First-principles data

| Formula | Symmetry | Case | Method | Surface formation energy [J m⁻²] |
|---|---|---|---|---|
| AgCdAlTe3 | C2221 | (100) surface | DFT (r2SCAN) | 0.31 |
| GdNi2 | Fd-3m | (100) surface | DFT (r2SCAN) | 1.51 |